Q: What does HSE06 give for Mo2OBr2Cl4 [P-1]?
A: The calculated band gap is 1.6 eV.